Simulation summary

crystal  symmetry  functional  enthalpy of formation [eV atom⁻¹]  lab value
Ga3AlPSb3  Amm2, orthorhombic  r2SCAN meta-GGA  -0.25  -
Hf2InN  P63/mmc, hexagonal  r²SCAN+SOC  -1.14  -
InScZnO4  R3m, rhombohedral  SevenNet-0 (machine-learned potential)  -2.22  -
LaAuSn  P63mc, hexagonal  DFT (PBEsol)  -0.90  -
P2S3  Pnma  r²SCAN+D3(BJ)  -0.11  P2S3 (phase not stated): formation enthalpy = -80 kJ/mol, or -0.166 eV/atom
Hf4P  Pm-3m, cubic  DFT-LDA  -0.18  -
CoPt5Ni2  I4/mmm, tetragonal  r2SCAN meta-GGA  -0.13  -
In5GaN6  P2/m  DFT (PBEsol)  0.15  -